r2SCAN+rVV10 gives trigonal Pt$_{3}$TeS$_{2}$Se$_{3}$ [P3m1, No. 156] (remark: doubtful: it includes the strain energy of another functional's geometry) a formation energy of -0.43 eV per atom.

SevenNet-l3i5 (machine-learned potential) predicts that MnAg2 [P4/nmm] (remark: not the ground state) has a formation energy of 0.19 eV per atom.

PET-OMAD-S (machine-learned potential) gives tetragonal CuTl$_{2}$SbS$_{4}$ [I$\bar{4}$2m, No. 121] a formation energy of -0.15 eV per atom.

PET-MAD-S 1.6 (machine-learned potential) predicts that orthorhombic Cu$_{3}$Li [Pmm2, No. 25] has a formation energy of -0.02 eV per atom.

rVV10 gives hexagonal ZnNaSb [P6$_{3}$/mmc, No. 194] (remark: doubtful: it includes the strain energy of another functional's geometry) a formation energy of -0.30 eV per atom.

LDA gives rhombohedral BiZr$_{2}$NaTe$_{2}$ [R$\bar{3}$m, No. 166] a formation energy of -0.77 eV per atom.

N12 gives In3Al2P3As2 [Imm2] a formation energy of -0.26 eV per atom.

rev-vdW-DF2 predicts that tetragonal AuPdSrSi$_{2}$ [I$\bar{4}$m2, No. 119] has a formation energy of -0.63 eV per atom.

vdW-DF-C09 gives tetragonal BaNa$_{2}$SiSe$_{4}$ [I$\bar{4}$2m, No. 121] a formation energy of -1.26 eV per atom.

PBEsol gives RbKSe [Pnma] a formation energy of -1.08 eV per atom.

LDA predicts that chalcopyrite AgInSe2 [I-42d] (remark: doubtful: it includes the strain energy of another functional's geometry) has a formation energy of -0.33 eV per atom. Experimentally, it has a formation enthalpy of -241.8 kJ/mol, or -0.6265 eV/atom.

r²SCAN gives tetragonal AlPS$_{4}$ [I$\bar{4}$, No. 82] a formation energy of -0.71 eV per atom.

LDA gives Hf2PSiTe2 [P-4m2, #115] (remark: doubtful: it includes the strain energy of another functional's geometry) a formation energy of -0.87 eV per atom.

N12 predicts that AgSnSeF [P4/nmm] has a formation energy of -0.96 eV per atom.

HSE06 predicts that HfV2WN4 [Pmm2] (remark: doubtful: it includes the strain energy of another functional's geometry) has a formation energy of -1.04 eV per atom.

HSE06 gives Sc3Cu2Zn [P4/mmm] a formation energy of -0.32 eV per atom.

r2SCAN+rVV10 predicts that monoclinic Sc$_{5}$YN$_{4}$ [C2/m, No. 12] has a formation energy of -1.76 eV per atom.

PBEsol predicts that orthorhombic Ga$_{4}$N$_{2}$PAs [Pmm2, No. 25] has a formation energy of -0.19 eV per atom.

LDA predicts that BeGePAs [I212121] has a formation energy of -0.22 eV per atom.

PET-OMat-S (machine-learned potential) gives rhombohedral AlNiH$_{6}$ [R$\bar{3}$, No. 148] a formation energy of 0.12 eV per atom.

RPA@r2SCAN gives BAl2N3 [Cmc21] a formation energy of -1.33 eV per atom.

PBEsol predicts that tetragonal ZnRu$_{2}$Zr [P4/mmm, No. 123] has a formation energy of -0.28 eV per atom.

HSE06 gives Hf2GaC [R-3m] a formation energy of -0.84 eV per atom.

r2SCAN+rVV10 gives tetragonal Al$_{2}$RhNi [I$\bar{4}$m2, No. 119] a formation energy of -0.71 eV per atom.